Crystal  Space group  System  Theory  Surface energy γ [J/m²]
calcium zirconium nitride CaZr₂N₃  #164  (01-12) surface plane  r²SCAN  1.27